compound & method & remark & result \\
\hline
a-W–N (64 at.% W and 36 at.% N) & r2SCAN meta-GGA & a learned potential made the glass & density 15.5 g/cm3 \\
a-AlSiHfTaOx (Al:Si:Hf:Ta = 51:27:11:11) & r2SCAN+rVV10 & a learned potential made the glass & density 4.302 g/cm3; modulus of elasticity in tension 109.681 GPa; cation coordination number (mean) 4.632; mean bond length 1.822 Å; formation energy per atom (E_form) -3.146 eV/atom \\
a-AlSiBOx (Al:Si:B = 54:28:18) & r2SCAN+rVV10 & a learned potential made the glass & density 2.540 g/cm3; modulus of elasticity in tension 88.465 GPa; cation coordination number (mean) 4.017; mean bond length 1.689 Å; formation energy per atom (E_form) -2.986 eV/atom \\
a-Ni–B–P (48 at.% Ni, 29 at.% B and 23 at.% P) & r2SCAN meta-GGA & a learned potential made the glass & density 6.06 g/cm3 \\
a-Ge–Se (46 at.% Ge and 54 at.% Se) & r2SCAN+rVV10 & a learned potential made the glass & density 4.67 g/cm3 \\
amorphous Si50La30Ta20 oxide & a learned potential & - & density 4.675 g/cm3; atomic number density 67.471 atoms/nm³; mean coordination number (CN) of cations 5.296 \\
a-Si-Al-O-N (cation ratio Si:Al = 63:37, N/(N+O) = 0.37) & r2SCAN+rVV10 & a learned potential made the glass & density 2.93 g/cm3 \\
a-ZrMgLaOx (Zr:Mg:La = 57:29:14) & r2SCAN+rVV10 & a learned potential made the glass & density 5.11 g/cm3 \\